DFT results

Q: What does transition-state theory on r2SCAN+rVV10 give for the reaction N-InMe2* + NH3 → N-InMe(NH2)* + CH4 (co-reactant's ligand exchange; following N-H* + InMe3 → N-InMe2* + CH4; the grafted In is bonded to one N and two NH2 of the surface) on β-phase Si3N4(0001) with surface group densities of 6.0 nm⁻² (NH2) and 6.0 nm⁻² (NH) (lateral cell area of 1.50 nm²) (remark: this method missed its lab check on barriers)?
A: The log10(rate/s⁻¹) per free site from the gas at 1 Torr, 100 °C is -8.6, the log10(rate/s⁻¹) per free site from the gas at 1 Torr, 200 °C is -6.3, the log10(rate/s⁻¹) per free site from the gas at 1 Torr, 300 °C is -4.7, the log10(rate/s⁻¹) per free site from the gas at 1 Torr, 400 °C is -3.6, the log10 of the rate constant in s⁻¹ from the adsorbed state at 100 °C is -3.2 and the log10 of the rate constant in s⁻¹ from the adsorbed state at 200 °C is 0.1.

Q: What does rev-vdW-DF2 give for the reaction MoO2(C2H4)I* → MoO2I* + C2H4* on Mo(110) (remark: this method missed its lab check)?
A: The activation energy from the adsorbed reactant is 0.66 eV.

Q: What does r2SCAN on HSE06 geometries give for a zinc-on-gallium antisite defect in indium gallium zinc oxide (InGaZnO4) (space group P2/m) (Ga and Zn ordered in rows, charge 0, spin 1/2, about Cs symmetry, nucleus: Zn with 4 O at 1.94 to 1.98 Å, part of the defect, 2.52 Å from the atom with the most spin)?
A: The ⁶⁷Zn electric quadrupole coupling e²qQ/h is 8.33 MHz and the local spin population from Voronoi analysis is 0.028 electrons.

Q: What does optB88-vdW//rev-vdW-DF2 give for the H-transfer step from adsorbed BH2 to the Ir(211) surface, BH2* → BH* + H* (remark: not checked against measurements)?
A: The energy change of the surface reaction, each species adsorbed on its own is -0.82 eV.

Task: estimate the r2SCAN+rVV10 result for the reaction Si-H* + SiH3(NSi2H6) → Si-SiH3* + disilazane (ligand exchange on a hydrogen-ended surface) on H/Si(100)-(2×1) with one H at each end of every dimer (lateral cell size 1.18 nm²) (remark: so low a frequency is only rough).
Answer: TS imaginary frequency (lower bound) 114 1/cm

Task: estimate the DFT-HSE06 result for O_i in an a-Al2O3 stack with TiN(001) electrodes on both sides (in the electrode, 2.5 Å from interface 1, 8.6×10¹³ cm⁻²) (remark: one site in one model; the defect moves or rebonds away from this site).
Answer: Bader partial charge of O -1.37 e

Task: estimate the transition-state theory on rev-vdW-DF2//r2SCAN+rVV10 result for the reaction O-[C4H12NSi]* + MoF6 → O-MoF5* + [C4H12NSi]F at a full inhibitor layer of bis(dimethylamino)dimethylsilane (bound by SiMe2(NMe2)2 + H* → SiC4H12N* + C2H7N; 1.8 per nm²), less one molecule per cell, on a-Al2O3 slab with 7.2 surface OH per nm² (1.11 nm² periodic slab, gas held at 10 Pa) (remark: not checked against measurements; from a constrained structure, not a true saddle; one patch of a glass that a learned potential made; the slab has a lower form; with estimated vibrations).
Answer: log10 of the first-order rate constant for reaction of the adsorbed species, in s⁻¹, at 400 °C 5.6

Q: What does r2SCAN+rVV10 give for an F atom (bonded to 2 Ru of the surface) of reacted NF3 (split into N (on Ru) and 3 × F (on Ru)) on Ru(0001) (clean surface) (adsorbed at an areal density of 0.99/nm²) (remark: other products may be lower)?
A: The min. F-Ru bond length (to surface) is 2.14 Å, the d_max(F–Ru_surf) is 2.16 Å and the vertical offset Δz from the highest non-H atom of the pre-adsorption surface is 1.7 Å.

Task: estimate the HISS result for a fluorine interstitial in m-hafnium dioxide (net spin moment: 1 μB for charge 0, 0 μB for charge -1, metastable defect configuration for charge -1) (remark: such barriers missed their lab check, and real ones can be far lower).
Answer: height of the crossing point above the initial-state minimum in the configuration coordinate diagram, electron capture at q = 0 0.63 eV and Marcus electron-capture barrier, q = 0 0.84 eV

Q: What does RPBE//rev-vdW-DF2 give for CH3CH2CH2CH on Ni(111) (remark: the same calculation in rev-vdW-DF2 missed its lab check)?
A: The formation energy w.r.t. CH4(g) + H2(g) is 3.82 eV.

Task: estimate the LAK on r2SCAN geometries result for an O atom (neighbours Ga at 1.94 Å (which has 6 O), Zn at 1.99 Å (5 O), In at 2.05 Å (3 O), Zn at 2.33 Å (5 O); 3.69 Å from the defect) at an O vacancy (charge +1; the missing O was bonded to 1 In, 2 Ga and 1 Zn; nearest metals In at 1.8 Å, Ga at 2.1 Å, Zn at 2.1 Å, Ga at 2.2 Å and In at 3.8 Å) in amorphous In-Ga-Zn oxide (In:Ga:Zn = 3:1:2) (remark: not checked against measurements; a learned potential made the glass; it may ionize in a larger cell; this form is never the stable one in HSE06).
Answer: ¹⁷O isotropic hyperfine coupling constant -28.0 MHz, smallest-magnitude ¹⁷O A-tensor principal component -20.8 MHz, ¹⁷O hyperfine principal value (intermediate in magnitude) -21.0 MHz and largest-magnitude principal component of the oxygen-17 hyperfine interaction -42.4 MHz

Q: What does ωB97M-V//r2SCAN+rVV10 give for tricarbonyl(trimethylenemethane)ruthenium adsorbed on a full inhibitor layer of methanesulfonic acid (bound by MeSO3H + OH* → CH3SO3* + H2O; 3.4 per nm²) on amorphous SiO2 with 4.1 OH per nm² (1.45 nm² cell) (remark: not checked against measurements; one patch of a glass that a learned potential made; the slab has a lower form)?
A: The molecular ΔE_ads (negative for binding) is -0.72 eV.

Q: What does PBE0-D3(BJ) give for the gas-phase reaction SbMe3 + H2O → SbMe2(OH) + CH4?
A: The magnitude of the imaginary vibrational frequency at the first-order saddle point is 1053 1/cm, the breaking O-H bond length in the transition state is 1.123 Å, the breaking Sb-C bond length in the transition state is 2.612 Å, the C···H separation in the TS structure for the nascent bond is 1.505 Å and the Sb···O separation in the TS structure for the nascent bond is 2.248 Å.

Q: What does r2SCAN-D4//ωB97X-D3(BJ) give for the gas-phase dissociative ionization e⁻ + Si(GeH3)F3 → Si(GeH3)F2 + F⁺ + 2 e⁻ (remark: not checked against measurements)?
A: The reaction threshold energy from thermochemistry at 0 K is 24.19 eV.

Q: What does PBE0-D3(BJ) give for gaseous InMe2(NHMe)?
A: The permanent electric dipole moment is 0.53 D, the HOMO energy, E_HOMO is -5.97 eV, the calculated HOMO-LUMO separation is 5.45 eV, the zero-point energy (ZPE) is 325.8 kJ/mol, the standard-state entropy at 298 K is 413 J/(mol K) and the ω of the strongest IR band (harmonic) is 2980 1/cm.

Task: estimate the ωB97M-V//ωB97X-D3(BJ) result for the ionizing electron–InF2(OH) collision producing InF2 + OH⁺ + 2e in the gas phase (remark: not checked against measurements).
Answer: reaction threshold energy from thermochemistry at 0 K 16.37 eV